DFT results

Crystal & Symmetry & System & Method & Remark & Result \\
\hline
lone Rh atom on a substrate-free pristine GaS single layer & - & - & RPBE on r²SCAN+rVV10 geometries & the same calculation in r2SCAN+rVV10 missed its lab check & maximum binding energy over all sites, relative to the free atom (positive = bound) 3.88 eV \\
CH$_2$CH(a) → C$_2$H$_2$(a) + H(a) on the Si-terminated (111) face of CoSi$_2$ & - & - & rev-vdW-DF2 & this method missed its lab check & reaction barrier measured from the adsorbed reactant 1.04 eV \\
pristine W(110) & - & O atom (bonded to 3 W of the surface; one of 3 alike) of reacted O3 (split into 3 × O (on W)), adsorption density 0.88 nm⁻² & PBEsol ΔSCF on r²SCAN+rVV10 geometries & not checked against measurements; other products may be lower & O 1s core-level shift (CLS) in binding energy from O bonded to O in the free O$_3$ molecule, after addition of the adsorbate-free work function -6.09 eV \\
bare Ru(0001) surface & - & (cyclopentadienyl)tris(dimethylamido)hafnium adsorbed on a full inhibitor layer of isopropanol (bound by iPrOH → C3H7O* + ½ H2; 3.8 per nm²), lateral cell area: 1.57 nm² & r²SCAN+rVV10 & - & minimum molecule–inhibitor H–H distance 2.21 Å; Δz of the precursor's Hf from the undisturbed layer's top heavy atom, positive above it 3.8 Å; q$_{Bader}$ of the adsorbed molecule 0.00 e \\
gas-phase reaction GaHCl2 → GaCl2 + H & - & - & a collision-limit estimate on CCSD(T)//PBE0-D3(BJ) & not checked against measurements & common logarithm of an upper bound on the high-pressure-limit rate constant in s⁻¹ at 200 °C -19.8; common logarithm of an upper bound on the high-pressure-limit rate constant in s⁻¹ at 300 °C -13.4; common logarithm of an upper bound on the high-pressure-limit rate constant in s⁻¹ at 400 °C -9.0 \\
elementary step CH$_2$CH$_2$CCCHCHC* + O* → CHCH$_2$CCCHCHC* + OH* on Ir(211) & - & - & r²SCAN+rVV10//rev-vdW-DF2 & not checked against measurements & reaction energy with each species adsorbed separately -0.05 eV \\
InGaZnO$_4$ & P2/m & Ta-on-Ga substitution, ordered cation sublattice, most stable configuration taken separately for each charge state & r2SCAN & not checked against measurements & lowest principal value of the elastic dipole tensor for q = +2, E$_F$ = E$_{VBM}$ (positive = expansive) 7.0 eV; middle of the three eigenvalues of the elastic dipole P, charge state q = +2, Fermi level pinned at the VBM, P > 0 for expansion 9.4 eV; largest principal elastic dipole component, q = +2, Fermi level referenced to and set at the VBM (positive sign for lattice dilation) 20.6 eV \\
Ni(111): cyclo[C(CHCH$_2$)CHCHCHCH]* → cyclo[C(CHCH)CHCHCHCH]* + H* & - & - & r²SCAN+rVV10//rev-vdW-DF2 & the same calculation in rev-vdW-DF2 missed its lab check & reaction barrier measured from the adsorbed reactant 0.65 eV \\
oxygen-deficient antipolar Pbca Hf$_{0.5}$Zr$_{0.5}$O$_2$ with cation fractions of 12.5% Gd and 6.25% Si compensated by vacancies at 3.12% of the oxygen positions & - & zero pressure, one Hf$_{13}$Zr$_{13}$Gd$_4$Si$_2$O$_{62}$ SQS & PBEsol & not checked against measurements; a more distorted form of the stress-free polar phase is lower & relative energy with respect to the ferroelectric Pca2_1 phase 9.8 meV per formula unit \\
bare TiN(100) & - & (cyclopentadienyl)trimethoxohafnium adsorbed, 1.16 nm² cell & r²SCAN+rVV10 & crowded by its periodic images & supercell dipole moment change due to adsorption, positive when the positive end points to the vacuum 0.11 e Å; work-function shift on adsorption -0.19 eV; ZPE correction to the adsorption energy 0.07 eV; harmonic adsorption entropy at 250 °C and 1 bar -287 J/(mol K) \\
carbon adatom layer on (110)-oriented tetragonal-phase MoSi$_2$ with Mo/Si surface termination & - & simulation cell of 1.25 nm² in the surface plane & rev-vdW-DF2 & - & work function at a coverage of 0.8 per nm² 4.65 eV; mean net charge per adsorbate from Bader analysis, coverage 0.8 per nm² -2.11 e; work function at a coverage of 2.4 per nm² 4.97 eV; mean net charge per adsorbate from Bader analysis, coverage 2.4 per nm² -2.09 e; work function at a coverage of 4.0 per nm² 5.28 eV; mean net charge per adsorbate from Bader analysis, coverage 4.0 per nm² -2.05 e \\
amorphous In-Ga-Zn oxide (In:Ga:Zn = 3:2:1) & - & O atom (bonded to 3 In and 1 Zn; 3.87 Å from the defect) at interstitial H (charge -1; as H on metal; nearest metals In at 1.9 Å, In at 2.0 Å, Ga at 2.8 Å, Ga at 3.0 Å and In at 3.5 Å) & LAK on r²SCAN geometries & such values missed their lab check; a learned potential made the glass; the structure isn't a minimum in HSE06; usually not the lowest form at this charge & NQCC C_Q for ¹⁷O 3.94 MHz \\